We ran r2SCAN on r2SCAN+rVV10 geometries on an F atom (bonded to 2 Zn of the surface) of reacted HF (split into F (on Zn) and H (on O)) on bare wurtzite ZnO(10-10) (coverage 0.75 per nm²) (remark: other products may be lower) and found that its F Bader charge (ground state) is -0.76 e, its QTAIM charge of F in the presence of the core hole, including the hole's charge is -0.02 e and its core-hole-induced increase in the adsorbate's Bader electron count (overestimates CT) is 0.26.
When an F atom (bonded to Hf of the surface) of reacted ClF3 (split into ClF2 (on Hf and O) and F (on Hf)) on OH-terminated m-HfO<sub>2</sub>(001) (7.6 bridging OH nm⁻²) (coverage 0.95 × 10¹⁴ cm⁻²) is calculated with r2SCAN on r2SCAN+rVV10 geometries (remark: other products may be lower), the F Bader charge (ground state) is -0.74 e, the QTAIM charge of F in the presence of the core hole, including the hole's charge is 0.02 e and the core-hole-induced increase in the adsorbate's Bader electron count (overestimates CT) is 0.20.
When a surface F atom (bonded to Al; 0.1 Å below the adsorbate-free surface's top heavy atom; one of 7 alike) beside intact adsorbed SiH2Cl2 on F/AlN(0001) at θ = 0.75 F per surface Al (coverage 1.00 × 10¹⁴ cm⁻²) is calculated with r2SCAN on r2SCAN+rVV10 geometries (remark: the slab has an unscreened polarization field; at best metastable, as a reacted form is lower; a bond of the surface opens), the F Bader charge (ground state) is -0.84 e, the QTAIM charge of F in the presence of the core hole, including the hole's charge is 0.00 e and the difference between the highest and lowest initial-state F 1s shifts of like atoms is 0.82 eV.
When an F atom (in F6Mo; bonded to Mo, and to Ga of the surface; accepting an H bond from O; one of 2 alike) of reacted MoF6 (split into F5MoO (with O from the slab, on Ga) and F (on Ga)) on hydroxylated β-Ga<sub>2</sub>O<sub>3</sub>(010) (5.8 terminal OH/nm², 5.8 bridging OH/nm²) (coverage 0.73 × 10¹⁴ cm⁻²) is calculated with r2SCAN on r2SCAN+rVV10 geometries (remark: other products may be lower), the F Bader charge (ground state) is -0.74 e, the QTAIM charge of F in the presence of the core hole, including the hole's charge is -0.04 e, the core-hole-induced increase in the adsorbate's Bader electron count (overestimates CT) is 0.17 and the difference between the highest and lowest initial-state F 1s shifts of like atoms is 0.15 eV.
We ran r2SCAN on r2SCAN+rVV10 geometries on an F atom (bonded to Si, and to Zr of the surface; F-Si 1.67 Å, F-surface Zr 2.35 Å) of intact adsorbed SiF4 on ZrO<sub>2</sub>(-111) (monoclinic, clean surface) (coverage 0.75 × 10¹⁴ cm⁻²) (remark: at best metastable, as a reacted form is lower) and found that its F Bader charge (ground state) is -0.84 e, its QTAIM charge of F in the presence of the core hole, including the hole's charge is -0.04 e and its core-hole-induced increase in the adsorbate's Bader electron count (overestimates CT) is 0.16.
We ran r2SCAN on r2SCAN+rVV10 geometries on an F atom (in F2Si; bonded to Si; one of 2 alike) of reacted SiF2 (turned into F2HOSi (with OH from the slab, on Si)) on (OH + H)/Si(100)-(2×1) (one pair per dimer, all OH on one side of the row) (coverage 0.85 × 10¹⁴ cm⁻²) (remark: the surface is metastable, as it has a lower form; other products may be lower) and found that its F Bader charge (ground state) is -0.85 e, its QTAIM charge of F in the presence of the core hole, including the hole's charge is -0.04 e, its core-hole-induced increase in the adsorbate's Bader electron count (overestimates CT) is 0.59 and its difference between the highest and lowest initial-state F 1s shifts of like atoms is 0.27 eV.
We ran r2SCAN on r2SCAN+rVV10 geometries on an F atom (bonded to W; one of 6 alike) of intact adsorbed WF6 on NH<sub>2</sub>- and NH-covered beta-phase Si<sub>3</sub>N<sub>4</sub>(10-10) (4.5 and 4.5 per nm², respectively) (coverage 0.76 × 10¹⁴ cm⁻²) (remark: a bond of the surface opens; less sure, as electrons probably drifted into a level that the hole pulls down) and found that its QTAIM charge of F in the presence of the core hole, including the hole's charge is 0.04 e and its core-hole-induced increase in the adsorbate's Bader electron count (overestimates CT) is 0.30.